r2SCAN with the gap of HSE06, with independent particles predicts that triclinic ordered CuIn0.5Al0.5Se0.5S1.5 in P1 has a maximum refractive index over all polarization directions at a wavelength of 1550 nm of 2.60.
r2SCAN with the gap of HSE06, with independent particles predicts that zinc-blende Ge0.5Si0.5 in F-43m has a maximum refractive index over all polarization directions at a wavelength of 1550 nm of 3.52.
r2SCAN with the gap of HSE06, with independent particles predicts that cubic zinc monoselenide has a maximum refractive index over all polarization directions at a wavelength of 1550 nm of 2.48.
r2SCAN with the gap of HSE06, with independent particles gives trigonal Be2CaP2 in P-3m1 a maximum refractive index over all polarization directions at a wavelength of 1550 nm of 3.02.
r2SCAN+rVV10 with the gap of HSE06, with independent particles gives monoclinic CdAg2SiSeS3 in Pc a maximum refractive index over all polarization directions at a wavelength of 1550 nm of 2.50.
r2SCAN with the gap of HSE06, with independent particles gives SiC4N4H10 in C2/c a maximum refractive index over all polarization directions at a wavelength of 1550 nm of 1.78.
r2SCAN with the gap of HSE06, with independent particles gives tetragonal CdCa2N2 in I4/mmm a maximum refractive index over all polarization directions at a wavelength of 1550 nm of 2.96.
r2SCAN with the gap of HSE06, with independent particles gives orthorhombic Au8GeS6 in Pna21 a maximum refractive index over all polarization directions at a wavelength of 1550 nm of 3.08.
r2SCAN+rVV10 with the gap of HSE06, with independent particles gives Ga4Te3S in P63mc a maximum refractive index over all polarization directions at a wavelength of 1550 nm of 3.01.
r2SCAN+rVV10 with the gap of HSE06, with independent particles gives MgIn2S4 in Fd-3m a maximum refractive index over all polarization directions at a wavelength of 1550 nm of 2.38.
r2SCAN with the gap of HSE06, with independent particles predicts that trigonal In6Cs2Ge3Te14 in P-3m1 has a maximum refractive index over all polarization directions at a wavelength of 1550 nm of 2.76.
r2SCAN+rVV10 with the gap of HSE06, with independent particles gives orthorhombic InAgSeS in I212121 a maximum refractive index over all polarization directions at a wavelength of 1550 nm of 2.67.
r2SCAN+rVV10 with the gap of HSE06, with independent particles predicts that tetragonal HgAg2SiSe4 in I-42m has a maximum refractive index over all polarization directions at a wavelength of 1550 nm of 2.99.
r2SCAN with the gap of HSE06, with independent particles gives tetragonal In2CS in I-42d a maximum refractive index over all polarization directions at a wavelength of 1550 nm of 2.81.
r2SCAN with the gap of HSE06, with independent particles predicts that InGa2Te3 in C2/m has a maximum refractive index over all polarization directions at a wavelength of 1550 nm of 2.88.
r2SCAN with the gap of HSE06, with independent particles gives monoclinic Ga4HgP4Se in Cm a maximum refractive index over all polarization directions at a wavelength of 1550 nm of 3.13.